Calculated properties

formula & symmetry & system & functional & remark & result \\
\hline
α-aluminum(III) oxide & R-3c & interstitial H adjacent to C substituting for Al, charge -1, spin 1/2, about C1 symmetry, nucleus: Al with 6 O at 1.77 to 2.04 Å, 2.79 Å from the atom with the most spin & PBEsol on HSE06 geometries & this charge is never the stable one & quadrupole coupling eQVzz/h of ²⁷Al -5.53 MHz; net spin on the atom (in its Voronoi cell) 0.011 electrons \\
the gas-phase dissociative ionization e⁻ + Mo(CO)2(NO) → Mo(CO)(NO) + CO⁺ + 2 e⁻ & - & - & ωB97M-V//ωB97X-D3(BJ) & not checked against measurements; a ground state's spin is unsure & thermochemical threshold energy at 0 K 15.70 eV \\
dimerized Si(100)-(2×1) slab bearing one NH2 per dimer along one side of the row and one H per dimer along the other & - & (dimethylamino)trimethylsilane adsorbed, supercell area of 1.18 nm² & r2SCAN+rVV10 & not checked against measurements & molecular adsorption energy (negative if bound) -0.55 eV \\
shorted capacitor of (0001)-oriented wurtzite-type Al0.67Sc0.33N with (001)-oriented, RuO2-terminated SrRuO3 electrodes & - & 8 cation planes thick, ordered alloy with zigzag chains of the rarer cation, cubic perovskite SrRuO3 strained to fit the film, single domain & LDA on r2SCAN+rVV10 geometries & the same calculation in HSE06 missed its lab check; the electrode is strained by up to 6.2%; an electrode reconstructed; an interface reacted; a band edge is near the Fermi level in r2SCAN+rVV10, so carriers may spill into the film & electron barrier (interface that the polarization points away from) 2.24 eV; electron barrier (interface that the polarization points toward) 1.02 eV; hole barrier (interface that the polarization points away from) 0.05 eV; hole barrier (interface that the polarization points toward) 1.27 eV \\
non-resonant production of the fragment ion pair Ti⁺ + NH2⁻ by electron impact on gaseous Ti(NH2) & - & - & PBE0-D3(BJ)//ωB97X-D3(BJ) & not checked against measurements & thermochemical threshold energy at 0 K 9.51 eV \\
initially bare NiAl(110), after adsorbing 8.7 H per nm² & - & reaction 1/2 H2(g) → H(surface), 0.92 nm² cell & rev-vdW-DF2//r2SCAN+rVV10 & r2SCAN+rVV10 missed its lab check & mean reaction energy (from zero up to this coverage) -0.23 eV; mean reaction energy (from 4.3 per nm² up to this coverage) -0.17 eV \\
transition state of the gas-phase reaction HN(CH3)2 + Si(NH2)4 → NH3 + Si(NH2)3(N(CH3)2) & - & singlet path; second reactant: a molecular model of an amino group; surface modeled: silicon nitride & ωB97X-D3(BJ) & - & Si-N distance (forming bond) 1.90 Å; Si-N Mayer bond order (forming bond) 0.75 \\
β-Si3N4(0001) with 6.0 NH2/nm² and 6.0 NH/nm² & - & band of the bend of NH bonded to two Si (the higher in wavenumber of 2 such; one mode per cell) at the reacting site before the step N-H* + SiMe2(NMe2)2 → N-SiMe(NMe2)2* + CH4, simulation cell of 1.5 nm² & r2SCAN+rVV10 & such values missed their lab check in r2SCAN+rVV10 & harmonic wavenumber 1213 cm-1; harmonic wavenumber with D in place of H 1017 cm-1 \\